Simulation summary

O on Ni(111) by r²SCAN (VASP, four layers) => E_ad of O at 1/4 ML coverage -2.59 eV, ΔE_ads(O, 1/4 → 1/2 ML) -1.60 eV, energy of adsorption of additional oxygen from 1/2 up to 1 monolayer coverage 0.0254 eV, ω_⊥ of adsorbed O at θ = 1/4 ML 527 1/cm
O on Os–Rh–Os(0001) under +3% strain by PET-MAD (a learned potential) => E_ad of O at 1/4 ML coverage -4.30 eV, ΔE_ads(O, 1/4 → 1/2 ML) -3.55 eV, energy of adsorption of additional oxygen from 1/2 up to 1 monolayer coverage -2.90 eV, ω_⊥ of adsorbed O at θ = 1/4 ML 480 1/cm